{"formula": "monoanion [GeCl₃(OH)₂]⁻ in water solution", "case": "triangular bipyramid, multiplicity 1", "xc": "B3LYP-D4/C-PCM with no outer waters", "minimum Ge–Cl bond length [angstrom]": 2.209, "max. Ge-Cl bond distance [angstrom]": 2.445, "Ge–O distance to the hydroxido ligand [angstrom]": 1.800}